Computed values

Q: What does HSEsol give for a (11-20)-oriented Zn2Au2YMg surface (space group P-3m1) (8.9 Å film) (remark: doubtful: it includes the strain energy of another functional's geometry)?
A: The surface energy is 1.29 J m-2.

Q: What does vdW-DF-cx give for a neutral Na-on-K antisite (20-fold site) in K3NaP2O6F2 (space group P-3m1) (28-atom cell, from the pure elements) (remark: doubtful: it includes the strain energy of another functional's geometry)?
A: The E_f is 0.50 eV.

Task: estimate the DFT-r2SCAN result for Bi3Ra2SbO12 (space group C2).
Answer: calculated Eg 1.88 eV

Q: What does DFT-HSE06 give for the point defect S(O) (site 2 of 4) in Bi2SrO4 (space group C2/m) (1 in 16)?
A: The calculated largest gap near EF is 3.582 eV and the calculated electronic gap between occupied and empty levels is 3.582 eV.